| Formula | Symmetry | Functional | Result |
|---|---|---|---|
| SnGe₂Te₃ | P4/mmm | DFT (PBE) | E_form -0.15 eV/atom |
| WCu₅ | P6₃22 | DFT (r2SCAN) | unit cell dimension a 4.468 Å; c-axis length 8.578 Å; mass density 11.23 g/cc; mean NN distance 2.566 Å; distance from tungsten to the closest atom in its first coordination shell 2.579 Å; longest W bond length in the first coordination shell 2.616 Å |